DFT results

HSE predicts that CaCdHP (P63mc, hexagonal) (+1% biaxial strain in the (0001) plane) has a volume of 19 Å³/atom.

HSE gives Fe13Ge3 (Pm-3m, cubic) (+1.5% biaxial strain in the (001) plane, other dimensions held) a net moment of 2.2 μB/atom.

MS2 predicts that FeTe (P63/mmc, hexagonal) has a density of states within about 0.2 eV of the Fermi level of 1.006 states/eV per atom, a mean Fermi velocity of 2.954 10⁵ m/s, a spin polarisation near the Fermi level of -35.99 % and a largest spin moment on one atom of 2.355 μB. In experiments on FeTe (P4/nmm), the ordered moment is 2 μB (for Fe).

GGA-PBEsol predicts that F6KNRb2 (Fm-3m, cubic) has a lowest optical phonon at the zone centre (negative if imaginary) of 39.24 cm⁻¹, a mean electronic relative permittivity of 2.737, a long-wavelength refractive index (mean over directions) of 1.654 and a birefringence (extraordinary less ordinary index) of 0.000.

HSE predicts that CrNb4 (C2/m, monoclinic) has an energy of formation of 0.3 eV/atom.

revTPSS predicts that Al3As4B (R3m, rhombohedral) has a hole mass (harmonic mean over directions) of 0.191 m_e.

HSE06+D3 predicts that CdIn2S4 (R-3m, rhombohedral) has a theoretical band gap of 1.5 eV. In the lab, CdIn2S4 (spinel, Fd-3m) shows a band gap of 2.3 eV.

r²SCAN gives Zr3Co2Cu (P4/mmm) (+0.5% biaxial strain in the (001) plane) a theoretical band gap of 0.0 eV.

r²SCAN predicts that Ba4O5Pb (I4/m, tetragonal) has a volume of 21 Å³/atom.

SevenNet-0 (machine-learned potential) gives Mn2NbS4 (C2/m) a lowest optical phonon at the zone centre (negative if imaginary) of 92.84 cm⁻¹.

rev-vdW-DF2 gives Sn4S2OSe3Te2 (Pm) (+2.4% biaxial strain in the (001) plane) a volume of 26 Å³/atom.

r2SCAN+SOC gives Re8V (I4/mmm, tetragonal) a volume of 15 Å³/atom.